Compound  Space group  experimental value  Functional  Remark  Formation energy from the elements [eV/atom]
RbN<sub>3</sub>  R-3m  RbN3 (I4/mcm): formation enthalpy -0.29 kJ/mol  r2SCAN+D3(BJ)  doubtful: it includes the strain energy of another functional's geometry  -0.2
NiHf<sub>2</sub>  I4/mcm  -  MACE-MPA-0 (machine-learned potential)  -  -0.3
BiTlTeSe  C2/m  -  rev-vdW-DF2  -  -0.4
Cs<sub>2</sub>GeF<sub>6</sub>  Fm-3m  -  PET-MAD-S 1.6+D3(BJ) (machine-learned potential)  -  -3.1
Rb<sub>4</sub>ClF<sub>3</sub>  Pm-3m  -  PBEsol+D3  -  -2.7
VNbCS  R3m  -  PW91  doubtful: it includes the strain energy of another functional's geometry  -0.8
tetragonal CaSi<sub>2</sub>  -  CaSi2 (R-3m): formation enthalpy -151 kJ/mol  vdW-DF-C09  -  -0.5
W<sub>3</sub>Rb  Fm-3m  -  PW91  -  2.0